We ran PET-OMat-S (machine-learned potential) on MnFe2Co (Pmmm) and found that its shear modulus (Hill average) is 63.88 GPa and its Young's modulus (Hill average) is 152.1 GPa.
When TaNb (#221) (lattice fixed to that of TaW) is calculated with MACE-MPA-0 (machine-learned potential), the shear modulus (Hill average) is 34.23 GPa, the Young's modulus (Hill average) is 98.55 GPa, the elastic constant C11 is 345.7 GPa, the elastic constant C12 is 233.8 GPa, the elastic constant C44 is 24.37 GPa and the Poisson's ratio (Hill average) is 0.439.